Calculations on Fe2Co3Al (P-3m1) (transition: Curie) with r2SCAN linear response yield a mean-field T<sub>C</sub> from linear-response exchange parameters of 2539 K, a linear-response Curie–Weiss temperature Θ<sub>CW</sub> of 2174 K, a spin-wave bandwidth (linear response) of 1324 meV and a D<sub>sw</sub> (linear response) of 718 meV Å².